{"compound": "isolated neutral Cr–Kr atom pair", "system": "lowest state found, impact parameter b = 0, vs. E_cm", "method": "scalar-relativistic MP2", "remark": "not checked against measurements; less sure, as one determinant describes the pair poorly", "distance of closest approach (at 10 eV) [Å]": 1.645}
{"compound": "isolated neutral Sr–Os atom pair", "system": "lowest state found, impact parameter b = 0, vs. E_cm", "method": "scalar-relativistic Hartree-Fock", "remark": "not checked against measurements", "distance of closest approach (at 300 eV) [Å]": 0.947, "distance of closest approach (at 1000 eV) [Å]": 0.704, "distance of closest approach (at 3000 eV) [Å]": 0.517}
{"compound": "isolated neutral H–Cd atom pair", "system": "lowest state found, impact parameter b = 0, vs. E_cm", "method": "scalar-relativistic Hartree-Fock", "remark": "not checked against measurements", "distance of closest approach (at 1 eV) [Å]": 1.335, "distance of closest approach (at 3 eV) [Å]": 1.194, "distance of closest approach (at 10 eV) [Å]": 0.972, "distance of closest approach (at 30 eV) [Å]": 0.741, "distance of closest approach (at 100 eV) [Å]": 0.517, "distance of closest approach (at 300 eV) [Å]": 0.3505}
{"compound": "isolated neutral Au–Tl atom pair", "system": "lowest state found, impact parameter b = 0, vs. E_cm", "method": "scalar-relativistic PBE0", "remark": "not checked against measurements", "distance of closest approach (at 300 eV) [Å]": 1.060, "distance of closest approach (at 1000 eV) [Å]": 0.803, "distance of closest approach (at 3000 eV) [Å]": 0.602}
{"compound": "isolated neutral O–V atom pair", "system": "lowest state found, impact parameter b = 0, vs. E_cm", "method": "scalar-relativistic ωB97M-V", "remark": "not checked against measurements", "distance of closest approach (at 1 eV) [Å]": 1.192, "distance of closest approach (at 3 eV) [Å]": 1.156, "distance of closest approach (at 10 eV) [Å]": 1.064, "distance of closest approach (at 30 eV) [Å]": 0.918, "distance of closest approach (at 100 eV) [Å]": 0.726, "distance of closest approach (at 300 eV) [Å]": 0.555}
{"compound": "isolated neutral Nb–Os atom pair", "system": "lowest state found, impact parameter b = 0, vs. E_cm", "method": "scalar-relativistic PBE0", "remark": "not checked against measurements", "distance of closest approach (at 300 eV) [Å]": 0.942, "distance of closest approach (at 1000 eV) [Å]": 0.714, "distance of closest approach (at 3000 eV) [Å]": 0.525}
{"compound": "an isolated pair of neutral Br and W atoms", "system": "lowest electronic state found, head-on collision, by centre-of-mass energy", "method": "scalar-relativistic MP2", "remark": "not checked against measurements", "distance of closest approach (at 300 eV) [Å]": 0.919, "distance of closest approach (at 1000 eV) [Å]": 0.679}
{"compound": "an isolated pair of neutral Ca and Ru atoms", "system": "lowest electronic state found, head-on collision, by centre-of-mass energy", "method": "scalar-relativistic ωB97M-V", "remark": "not checked against measurements", "distance of closest approach (at 1 eV) [Å]": 1.771, "distance of closest approach (at 3 eV) [Å]": 1.635, "distance of closest approach (at 10 eV) [Å]": 1.458, "distance of closest approach (at 30 eV) [Å]": 1.262, "distance of closest approach (at 100 eV) [Å]": 1.017, "distance of closest approach (at 300 eV) [Å]": 0.803}
{"compound": "isolated neutral Ar–Lu atom pair", "system": "lowest state found, impact parameter b = 0, vs. E_cm", "method": "scalar-relativistic LDA", "remark": "not checked against measurements", "distance of closest approach (at 1 eV) [Å]": 2.253, "distance of closest approach (at 3 eV) [Å]": 1.980, "distance of closest approach (at 10 eV) [Å]": 1.670, "distance of closest approach (at 30 eV) [Å]": 1.380, "distance of closest approach (at 100 eV) [Å]": 1.072, "distance of closest approach (at 300 eV) [Å]": 0.824}
{"compound": "isolated neutral He–Ar atom pair", "system": "lowest state found, impact parameter b = 0, vs. E_cm", "method": "scalar-relativistic LDA", "remark": "the same calculation in r2SCAN missed its lab check on noble gases' repulsion below 80 eV", "distance of closest approach (at 1000 eV) [Å]": 0.1904, "distance of closest approach (at 3000 eV) [Å]": 0.0963}
{"compound": "isolated neutral B–S atom pair", "system": "lowest state found, impact parameter b = 0, vs. E_cm", "method": "scalar-relativistic CCSD(T)", "remark": "not checked against measurements", "distance of closest approach (at 1000 eV) [Å]": 0.2833, "distance of closest approach (at 3000 eV) [Å]": 0.1562}
{"compound": "isolated neutral Cs–Pt atom pair", "system": "lowest state found, impact parameter b = 0, vs. E_cm", "method": "scalar-relativistic PBE0", "remark": "not checked against measurements", "distance of closest approach (at 300 eV) [Å]": 1.030, "distance of closest approach (at 1000 eV) [Å]": 0.774, "distance of closest approach (at 3000 eV) [Å]": 0.570}
{"compound": "an isolated pair of neutral Mo and Cs atoms", "system": "lowest electronic state found, head-on collision, by centre-of-mass energy", "method": "scalar-relativistic Hartree-Fock", "remark": "not checked against measurements", "distance of closest approach (at 1 eV) [Å]": 2.884, "distance of closest approach (at 3 eV) [Å]": 2.398, "distance of closest approach (at 10 eV) [Å]": 1.944, "distance of closest approach (at 30 eV) [Å]": 1.609, "distance of closest approach (at 100 eV) [Å]": 1.278, "distance of closest approach (at 300 eV) [Å]": 0.990}
{"compound": "isolated neutral Fe–Bi atom pair", "system": "lowest state found, impact parameter b = 0, vs. E_cm", "method": "scalar-relativistic PBE0", "remark": "not checked against measurements", "distance of closest approach (at 1000 eV) [Å]": 0.664, "distance of closest approach (at 3000 eV) [Å]": 0.4843}
{"compound": "an isolated pair of neutral Re and Au atoms", "system": "lowest electronic state found, head-on collision, by centre-of-mass energy", "method": "scalar-relativistic r2SCAN", "remark": "not checked against measurements", "distance of closest approach (at 1000 eV) [Å]": 0.777, "distance of closest approach (at 3000 eV) [Å]": 0.588}
{"compound": "isolated neutral Zn–Ba atom pair", "system": "lowest state found, impact parameter b = 0, vs. E_cm", "method": "scalar-relativistic MP2", "remark": "not checked against measurements", "distance of closest approach (at 1 eV) [Å]": 2.749, "distance of closest approach (at 3 eV) [Å]": 2.251, "distance of closest approach (at 10 eV) [Å]": 1.781, "distance of closest approach (at 30 eV) [Å]": 1.449, "distance of closest approach (at 100 eV) [Å]": 1.133, "distance of closest approach (at 300 eV) [Å]": 0.889}